First-principles data

TaCl5 on clean NiSi(010) (Pnma setting, b the shortest axis), coverage 0.89 per nm², reacted: split into TaCl3 (on Ni and Si) and 2 × Cl (on Si), 2 Ta-Cl bonds opened | vdW-DF2 (remark: not checked against measurements; the thin slab distorts; the surface is metastable, as it has a lower form; other products may be lower) | E_ads for reactive adsorption from the gas phase (negative if exothermic): -1.48 eV